Computed values

Within PW91, ordered InSe0.5S0.5 (Pmn21) (remark: doubtful: it includes the strain energy of another functional's geometry) is found to have a ΔE_mix vs. Pnnm InS and Pnnm InSe of 4.900 meV atom⁻¹.